Within r2SCAN, HfTi₂AlN in No. 63 is found to have a ρ of 7.10 g/cc, an energy relative to competing phases of -1 meV/atom, a cohesive energy per atom of 5.90 eV per atom and a DOS(EF) of 0.45 per eV per atom.

BaCu₂Ga (0001) in No. 166 was studied in PBEsol, where its surface energy γ equals 0.8 J/m².

BP in No. 160 was studied in HSE06, where its calculated band gap equals 2.0 eV. In the lab, BP (zinc blende, F-43m) shows a band gap of 2.0 eV.

Within r2SCAN, K2NiF4-type CaNdAlO₄ in No. 107 is found to have a shear modulus μ of 103 GPa and a Young's modulus of 258 GPa.

Within HSE06, Al2SeS2 in Cc is found to have a calculated band gap of 3.1 eV.

Mg₄Sb₂O₉ in No. 165 (carriers: electrons) was studied in HSE06 with spin-orbit coupling where it matters, at 300 K, where its conduction-band DOS effective mass from HSE06 equals 0.36 mₑ.

LiGdAg₂Ir₂(SO₄)₆ in No. 9 was studied in r2SCAN, where its E_form equals -1.4 eV per atom.

MgTaRuIr in F-43m was studied in r2SCAN, where its bulk modulus B0 equals 233 GPa.

Within r2SCAN+U, Mg₄VO₅ in No. 87 is found to have a shear modulus μ of 129 GPa and a Young's modulus of 309 GPa.

Within r2SCAN, V₆WRu (211) in No. 139 is found to have a work function φ of 3.9 eV.

Within r2SCAN+U, FeOF in No. 62 is found to have a calculated minimum direct energy gap of 2.93 eV.

Within r2SCAN, ScTi₆Ru₇ (32̄1̄2) in No. 148 is found to have a work function φ of 4.4 eV.

delafossite AgInO₂ (011̄2) in No. 166 was studied in r2SCAN, where its ionization energy equals 5.5 eV.

Within r2SCAN, HfW₇ (310) in No. 229 is found to have a surface energy γ of 3.7 J/m².

Within r2SCAN, L10 PdAu in P4/mmm is found to have a net magnetization of 0.0 μB/atom.

Within the study of doping limits (r2SCAN, against HSE06's band edges), HfTi₂O₆ in No. 60 is found to have a p-type doping limit relative to the valence band maximum of 1.65 eV and a depth of the n-type pinning level below the bottom of the conduction band of 0.13 eV.

Within r2SCAN+rVV10, Tl2MoO4 in C2 is found to have an EST (hole) of 0.54 eV and a hole polaron level above the VBM of 1.61 eV.

Within r2SCAN, Ni₂Cu₃Bi in No. 129 is found to have a ρ of 9.65 g/cc, an energy relative to competing phases of 57 meV/atom, a cohesive energy per atom of 3.82 eV per atom and a DOS(EF) of 0.56 per eV per atom.

Within r2SCAN+U, Li₄Ca₂FeSiO₈ in No. 111 is found to have a V/N of 11 A^3/atom.

Within HSE06, C₅₁O in No. 146 is found to have a ρ of 3.57 g/cc and an energy relative to competing phases of 217 meV/atom.

Within r2SCAN, Sc₂TeO₆ (011̄1) in No. 150 is found to have a surface energy γ of 1.4 J/m².

Ba₂(O₂)₅ in No. 12 was studied in r2SCAN+rVV10, where its shear modulus μ equals 10 GPa and its Young's modulus equals 27 GPa.

CaSb2O4 in P21/m was studied in r2SCAN, where its ρ equals 4.82 g/cc.

Within HSEsol, Mg₁₁InSe₈S₄ in No. 1 (ISPIN = 1) is found to have an E_form of -1.3 eV per atom.

Within HSE06, MgScReN₄ in No. 91 is found to have a calculated band gap of 2.7 eV.

Na₂CaOs₄P₄ in No. 139 was studied in r2SCAN, where its shear modulus μ equals 54 GPa and its Young's modulus equals 135 GPa.

ZnBeSiO₄ in No. 148 was studied in r2SCAN, where its V/N equals 10 A^3/atom.

pyrochlore Pb2Ta2O7 in Fd-3m was studied in r2SCAN+rVV10, where its net magnetization equals 0.0 μB/atom.

Sn(AsO4)(OH)·H2O in P-1 was studied in r2SCAN, where its calculated band gap equals 3.9 eV.

Within r2SCAN, AcAl₄ in No. 74 is found to have a net magnetization of 0.0 μB/atom.

Within r2SCAN+rVV10, Ga₇AlO₁₂ in No. 148 is found to have an E_form of -2.3 eV per atom.

Within r2SCAN+U+rVV10, PbTi₄Ge₆MoF₃₂ in No. 6 is found to have a calculated band gap of 1.6 eV.